When monoclinic Sr2Pb2Cu3CmO8 (space group P2/m) is calculated with r2SCAN+U, the cell volume per atom is 14.7 Å^3/atom.
When orthorhombic LaYPdPt (space group Amm2) is calculated with DFT (r2SCAN), the formation energy from the elements is -1.09 eV atom⁻¹.
We ran DFT (r2SCAN) on monoclinic CaH2P2O7 (space group C2/c) and found that its E(VB) − E(VB−1) is 0.00 eV.
We ran DFT (r2SCAN) on Heusler Ni2ZrGa (space group Fm-3m) and found that its reflectance trough wavelength is 500 nm and its R at the reflectance dip is 40 %.
We ran hybrid DFT (HSE06) on Fr2Ga3 (space group I4/mmm) and found that its calculated band gap Eg is 0.19 eV.
When tetragonal NiRh4IrGa2 (space group P4/mmm) is calculated with r2SCAN + spin-orbit coupling, the magnetic anisotropy constant K is 1.16 MJ/m³ and the E_MCA is 0.78 meV per magnetic atom.
When monoclinic Zr2RhIrBi2 (space group Pm) is calculated with DFT (r2SCAN), the E(VB) − E(VB−1) is 0.00 eV.
We ran r2SCAN+rVV10 on Cs3HI2 (space group P-3m1) and found that its electron DOS mass mde is 0.52 m0, its 300 K effective density of conduction-band states NC is 9.4e+18 per cm³, its energy offset of the second conduction band from the first is 0.68 eV, its hole effective mass mp* is 21 m0, its effective hole mass for density of states calculations is 20 m0 and its effective valence band density of states (300 K) is 2.3e+21 per cm³.
When tetragonal K2TaNbO6 (space group P4mm) is calculated with DFT (r2SCAN), the me* is 0.46 m0.
When orthorhombic SrReO2N (space group Pmma) is calculated with DFT (r2SCAN), the ε″ (interband, 3 eV) is 2.9 and the ε″ (interband, 5 eV) is 6.7.
We ran DFT (r2SCAN) on orthorhombic V3C2 (space group Cmcm) and found that its formation energy from the elements is -0.59 eV atom⁻¹.
When monoclinic Bi14O16(SeO4)5 (space group C2) is calculated with r2SCAN shifted to the HSE06 gap, the absorption threshold for vertical transitions at α = 1 μm⁻¹ is 4.14 eV, the calculated offset of the absorption onset above the band gap is 0.28 eV, the absorption threshold for vertical transitions at α = 10 μm⁻¹ is 4.77 eV, the direct optical absorption coefficient α at λ = 589 nm is 0.00 per μm and the photovoltaic efficiency limit of a 0.5 μm film from direct optical transitions is 0.0 %.
We ran r2SCAN+U on monoclinic MnSb2O6Se (space group C2/c) and found that its hole effective mass along b is 5.7 m0.
When orthorhombic Ni3Cr2O8 (space group C222_1) is calculated with r2SCAN+U, the cell volume per atom is 10.5 Å^3/atom.
When C11H10N2O3 (space group P-1) is calculated with r2SCAN+rVV10, the average Bader volume per C atom is 9.5 Å^3, the average Bader volume per H atom is 6.0 Å^3, the average Bader volume per O atom is 16.6 Å^3 and the average Bader volume per N atom is 11.9 Å^3.
We ran DFT (r2SCAN) on YRh2In (space group P4/mmm) and found that its electronic DOS at the Fermi energy is 0.15 per eV per atom.